MgGa2SnAs4 (I-42m), oxygen atom occupying an arsenic lattice site | HSE | ε(+1/−1) − Ev 0.74 eV | Ec − ε(+1/−1) 0.43 eV
AgCd2GaSe2S2 (Cm) | r²SCAN+rVV10 and r²SCAN | hole polaron effective mass 0.51 m₀
cubic PbS(110)/zircon-type HfSiO4(100) | r²SCAN+rVV10 with HSE06 band edges (remark: this method missed its lab check) | conduction band step from HfSiO4 to PbS -3.35 eV
melt-quenched amorphous Sb–Te (14 at.% Sb and 86 at.% Te) | r²SCAN | εs 33.646
2H-YCuO2 (P63/mmc) | GW (G₀W₀@r²SCAN) | calculated band gap Eg 4.23 eV; vs experiment: YCuO2 (phase not stated): optical gap 3.5 eV
Bi2Se2S (R-3m), holes | r²SCAN with spin–orbit coupling (remark: The undoped crystal's own electrons and holes change the coefficient by 10 μV/K or more up to 10¹⁸ per cm³ at 300 K, up to 10¹⁹ at 600 K and up to 10²⁰ at 900 K, and the second set's often at heavier doping and lower temperature too. Those values, of which some even have their sign reversed, hang on the gap, and on giving electrons and holes the same relaxation time. r2SCAN usually makes a gap too narrow. HSE06 gives these bands a gap of 0.13 eV) | peak τ-scaled power factor σS²/τ at 900 K 71 ×10¹⁰ W/(m K² s)
Ge with an a-Al0.9Sc0.1O1.5 overlayer | r²SCAN (remark: a learned potential made the glass; this method failed its lab check) | insulator density 3.151 g cm⁻³ | gate dielectric optical permittivity ε_opt 2.894
KNaHg2Br6 (R-3) | r²SCAN+rVV10 | Vzz(Hg) 53.4 ×10²¹ V/m² | Hg-site field-gradient asymmetry parameter 0.00 | magnitude of e²qQ/h at the Hg site 500 MHz | maximum mercury nuclear quadrupole resonance (NQR) frequency 250 MHz
ScFeRu2C (P4/mmm) | r²SCAN with spin–orbit coupling | mL(Fe) with spins along the c direction 0.076 μ_B | mL(C) with spins along the c direction 0.002 μ_B | C orbital magnetic moment (spin quantization axis along a) -0.002 μ_B
ScTiCo2 (P4/mmm) | r²SCAN with spin–orbit coupling | magnetocrystalline anisotropy constant 0.0030 MJ/m³ | magnetocrystalline anisotropy energy 0.0005 meV per magnetic atom
Hg3CdS4 (I-42m), manganese atom occupying a cadmium lattice site, in the growth that favours it most | r²SCAN+rVV10 with HSE06 band edges | E_form at the VBM (q = +3) 0.26 eV | E_form at the VBM (q = +2) -0.03 eV | E_form at the VBM (q = +1) -0.08 eV | E_form at the VBM (q = 0) 0.03 eV
Na3Ce3SnS8 (R-3m) | r²SCAN+rVV10 | ⟨V_Bader⟩(Na) 9.3 Å³ | ⟨V_Bader⟩(Ce) 20.2 Å³ | ⟨V_Bader⟩(Sn) 15.9 Å³ | ⟨V_Bader⟩(S) 33.6 Å³